According to DFT-r2SCAN, Pt at the Cu/TaN coincidence phase boundary, (111) plane of Cu against the Ta-terminated (0001) plane of WC-type TaN (ground-state solute site, one solute per 0.66 nm² of interface, lattice-matched at 4:3 surface cells with a 30° twist, TaN strained by -0.6% and -0.6%) (remark: an idealized interface, with no sites tried inside the TaN) has a distance from the Pt solute to the nearest Cu atom of 2.44 Å, a distance from the Pt solute to the nearest Ta atom of 2.54 Å, a QTAIM charge of the Pt solute of -1.06 e, a m$_{Hirshfeld}$ of the Pt solute of 0.00 μB and a site volume of the Pt solute from Voronoi tessellation of 13.4 Å³.